Simulation summary

AlSbO3 [R-3, No. 148] by the study of doping limits (r²SCAN+rVV10, against HSE06's band edges) -> n-type doping limit below the conduction-band bottom 0.33 eV, p-type doping limit above the valence-band top 0.67 eV